amorphous InGaZnO4 (cooled at 3 K/ps), Zn atom (bonded to 4 O; 3.85 Å from the defect) at an O vacancy holding one H (charge +1; as H on metal; the missing O was bonded to 1 In, 1 Ga and 2 Zn; nearest metals Zn at 1.8 Å, In at 2.2 Å, Zn at 2.3 Å, Zn at 3.0 Å and Ga at 3.1 Å)
functional: HSE06 on r2SCAN geometries
remark: such values missed their lab check; a learned potential made the glass
QCC C_Q for Zn-67: -13.2 MHz

In-Zn-O in the amorphous phase (In:Zn at. ratio 1:3), Zn atom (bonded to 4 O; 2.97 Å from the defect) at an O vacancy holding two H (charge 0; as two H on metals; the missing O was bonded to 3 In and 1 Zn; nearest metals In at 2.1 Å, Zn at 2.1 Å, In at 2.2 Å, In at 2.6 Å and Zn at 2.9 Å)
functional: r²SCAN
remark: such values missed their lab check; a learned potential made the glass
QCC C_Q for Zn-67: 13.6 MHz
quadrupolar asymmetry parameter η<sub>Q</sub>: 0.81

In-Ga-Zn oxide (amorphous, 1:3:6 metal atomic ratio), Zn atom (neighbours O at 1.88, 1.93, 2.01 and 2.03 Å; nearest metal Zn at 3.03 Å; 2.42 Å from the defect) at interstitial H (charge +1; as a hydroxyl; nearest metals Ga at 2.4 Å, Zn at 2.4 Å, Zn at 2.6 Å, Ga at 3.2 Å and Zn at 3.4 Å)
functional: r²SCAN
remark: such values missed their lab check; a learned potential made the glass
QCC C_Q for Zn-67: -23.2 MHz
quadrupolar asymmetry parameter η<sub>Q</sub>: 0.69

amorphous Ga-Zn oxide (Ga:Zn = 1:2), Zn atom (bonded to 4 O; 3.15 Å from the defect) at interstitial H (charge +1; as a hydroxyl; nearest metals Zn at 2.5 Å, Zn at 2.5 Å, Zn at 2.7 Å, Zn at 2.9 Å and Zn at 3.2 Å)
functional: LAK on r2SCAN geometries
remark: such values missed their lab check; a learned potential made the glass; includes a lasting rearrangement of the glass
QCC C_Q for Zn-67: -13.1 MHz

amorphous In-Ga-Zn oxide (In:Ga:Zn = 1:1:2), Zn atom (bonded to 4 O; 3.16 Å from the defect) at an O vacancy (charge +2; the missing O was bonded to 1 Ga and 2 Zn; nearest metals Zn at 1.9 Å, Zn at 2.1 Å, Ga at 2.6 Å, Ga at 3.1 Å and Zn at 3.2 Å)
functional: LAK on r2SCAN geometries
remark: such values missed their lab check; a learned potential made the glass
QCC C_Q for Zn-67: -26.2 MHz

In-Ga-Zn oxide (amorphous, 2:1:2 metal atomic ratio), Zn atom (bonded to 5 O; to 4 O without the defect; 2.43 Å from the defect) at interstitial H (charge -1; as a hydroxyl; nearest metals Zn at 2.4 Å, Zn at 2.4 Å, Zn at 2.6 Å, In at 2.9 Å and In at 3.0 Å)
functional: HSE06 on r2SCAN geometries
remark: such values missed their lab check; a learned potential made the glass; it may ionize in a larger cell; metals trap two of the electrons, and in HSE06 such forms are almost never as stable as charge +1; includes a lasting rearrangement of the glass; the sign means little, as η is near 1
QCC C_Q for Zn-67: 18.0 MHz

In-Ga-Zn oxide (amorphous, 2:1:1 metal atomic ratio), Zn atom (bonded to 4 O; 3.49 Å from the defect) at an O vacancy (charge 0; the missing O was bonded to 1 In, 1 Ga and 1 Zn; nearest metals Zn at 1.5 Å, Ga at 1.7 Å, In at 2.1 Å, Ga at 2.9 Å and Zn at 3.5 Å)
functional: LAK on r2SCAN geometries
remark: such values missed their lab check; a learned potential made the glass
QCC C_Q for Zn-67: 22.9 MHz

In-Ga-Zn oxide (amorphous, 5:1:6 metal atomic ratio), Zn atom (bonded to 5 O; 3.16 Å from the defect) at interstitial H (charge -1; as H on metal; nearest metals Zn at 1.7 Å, In at 2.0 Å, In at 2.8 Å, In at 3.0 Å and Zn at 3.1 Å)
functional: HSE06 on r2SCAN geometries
remark: such values missed their lab check; a learned potential made the glass; usually not the lowest form at this charge
QCC C_Q for Zn-67: -15.7 MHz